Crystal	System	Functional	Remark	Interfacial Sc–V contact density (Sc in the film, V in the electrode) [per nm²]	Smallest interatomic separation between film-side Sc and electrode-side V [Å]	Mean separation of film Sc and electrode V atoms in contact across the interface [Å]
a shorted capacitor of wurtzite Al0.86Sc0.14N (0001) between V-ended VN(111) electrodes	8 cation planes thick, ordered alloy with zigzag chains of the rarer cation, rock-salt VN strained to fit the film, abrupt single-domain model, at the interface that the polarization points away from	r2SCAN+rVV10	not checked against measurements	6.6	2.71	3.03